Simulation summary

Sc$_{10}$Tl$_{4}$O$_{3}$ [I4/mmm] by the Boltzmann equation for a metal (r²SCAN, scaled by Ziman's formula, with PBEsol's spin-orbit correction) => Ziman resistivity ρ$_{e}$-ph at T = 77 K (r²SCAN plus SOC correction, if any) 10.92 uOhm cm
Ta$_{2}$NbAu$_{2}$ [I4/mmm] by the Boltzmann equation for a metal (r²SCAN, scaled by Ziman's formula, with PBEsol's spin-orbit correction) => Ziman resistivity ρ$_{e}$-ph at T = 77 K (r²SCAN plus SOC correction, if any) 6.05 uOhm cm
HfTiCN [R3m] by the Boltzmann equation for a metal (r²SCAN, scaled by Ziman's formula, with PBEsol's spin-orbit correction) => Ziman resistivity ρ$_{e}$-ph at T = 77 K (r²SCAN plus SOC correction, if any) 1.05 uOhm cm
beta-thorium disilicide by the Boltzmann equation for a metal (r²SCAN, scaled by Ziman's formula, with PBEsol's spin-orbit correction) => Ziman resistivity ρ$_{e}$-ph at T = 77 K (r²SCAN plus SOC correction, if any) 2.18 uOhm cm
Ba$_{2}$Ta$_{5}$O$_{9}$ [P4/mmm] by the Boltzmann equation for a metal (r²SCAN, scaled by Ziman's formula, with PBEsol's spin-orbit correction) => Ziman resistivity ρ$_{e}$-ph at T = 77 K (r²SCAN plus SOC correction, if any) 2.24 uOhm cm
InHf$_{4}$N$_{3}$ [P-6m2], spin-orbit: if heavy by the Boltzmann equation for a metal (r²SCAN, scaled by Ziman's formula, with PBEsol's spin-orbit correction) => Ziman resistivity ρ$_{e}$-ph at T = 77 K (r²SCAN plus SOC correction, if any) 4.59 uOhm cm
Nb5Sb4 [I4/m] by the Boltzmann equation for a metal (r²SCAN, scaled by Ziman's formula, with PBEsol's spin-orbit correction) => Ziman resistivity ρ$_{e}$-ph at T = 77 K (r²SCAN plus SOC correction, if any) 9.10 uOhm cm
Th2Ge3Sb [Amm2], spin-orbit: if heavy by the Boltzmann equation for a metal (r²SCAN, scaled by Ziman's formula, with PBEsol's spin-orbit correction) => Ziman resistivity ρ$_{e}$-ph at T = 77 K (r²SCAN plus SOC correction, if any) 5.78 uOhm cm
RbAu$_{3}$Sn$_{4}$ [P4/mmm] by the Boltzmann equation for a metal (r²SCAN, scaled by Ziman's formula, with PBEsol's spin-orbit correction) => Ziman resistivity ρ$_{e}$-ph at T = 77 K (r²SCAN plus SOC correction, if any) 7.63 uOhm cm
Nb5W3 [P4/mmm] by the Boltzmann equation for a metal (r²SCAN, scaled by Ziman's formula, with PBEsol's spin-orbit correction) => Ziman resistivity ρ$_{e}$-ph at T = 77 K (r²SCAN plus SOC correction, if any) 1.56 uOhm cm
CdPb2As2 [R-3m] by the Boltzmann equation for a metal (r²SCAN, scaled by Ziman's formula, with PBEsol's spin-orbit correction) => Ziman resistivity ρ$_{e}$-ph at T = 77 K (r²SCAN plus SOC correction, if any) 19.52 uOhm cm
Sc3Sb2Se [Immm] by the Boltzmann equation for a metal (r²SCAN, scaled by Ziman's formula, with PBEsol's spin-orbit correction) => Ziman resistivity ρ$_{e}$-ph at T = 77 K (r²SCAN plus SOC correction, if any) 3.47 uOhm cm
ZrSnGe [Cmcm] by the Boltzmann equation for a metal (r²SCAN, scaled by Ziman's formula, with PBEsol's spin-orbit correction) => Ziman resistivity ρ$_{e}$-ph at T = 77 K (r²SCAN plus SOC correction, if any) 7.57 uOhm cm
C15 ZrW$_{2}$ by the Boltzmann equation for a metal (r²SCAN, scaled by Ziman's formula, with PBEsol's spin-orbit correction) => Ziman resistivity ρ$_{e}$-ph at T = 77 K (r²SCAN plus SOC correction, if any) 1.73 uOhm cm
SrPd$_{2}$Au$_{4}$ [I4/mmm] by the Boltzmann equation for a metal (r²SCAN, scaled by Ziman's formula, with PBEsol's spin-orbit correction) => Ziman resistivity ρ$_{e}$-ph at T = 77 K (r²SCAN plus SOC correction, if any) 3.40 uOhm cm
Y$_{4}$SbSe$_{3}$ [R-3m], spin-orbit: if heavy by the Boltzmann equation for a metal (r²SCAN, scaled by Ziman's formula, with PBEsol's spin-orbit correction) => Ziman resistivity ρ$_{e}$-ph at T = 77 K (r²SCAN plus SOC correction, if any) 9.80 uOhm cm
WC-type osmium monoboride by the Boltzmann equation for a metal (r²SCAN, scaled by Ziman's formula, with PBEsol's spin-orbit correction) => Ziman resistivity ρ$_{e}$-ph at T = 77 K (r²SCAN plus SOC correction, if any) 0.82 uOhm cm
rock-salt ScBi [Fm-3m] by the Boltzmann equation for a metal (r²SCAN, scaled by Ziman's formula, with PBEsol's spin-orbit correction) => Ziman resistivity ρ$_{e}$-ph at T = 77 K (r²SCAN plus SOC correction, if any) 3.83 uOhm cm
SrMg2Au4 [I4/mmm] by the Boltzmann equation for a metal (r²SCAN, scaled by Ziman's formula, with PBEsol's spin-orbit correction) => Ziman resistivity ρ$_{e}$-ph at T = 77 K (r²SCAN plus SOC correction, if any) 2.75 uOhm cm
HfW$_{7}$ [Im-3m] by the Boltzmann equation for a metal (r²SCAN, scaled by Ziman's formula, with PBEsol's spin-orbit correction) => Ziman resistivity ρ$_{e}$-ph at T = 77 K (r²SCAN plus SOC correction, if any) 0.85 uOhm cm
A15 Zr$_{3}$Au [Pm-3n] by the Boltzmann equation for a metal (r²SCAN, scaled by Ziman's formula, with PBEsol's spin-orbit correction) => Ziman resistivity ρ$_{e}$-ph at T = 77 K (r²SCAN plus SOC correction, if any) 8.85 uOhm cm
Hf2SbO2 [I4/mmm] by the Boltzmann equation for a metal (r²SCAN, scaled by Ziman's formula, with PBEsol's spin-orbit correction) => Ziman resistivity ρ$_{e}$-ph at T = 77 K (r²SCAN plus SOC correction, if any) 4.34 uOhm cm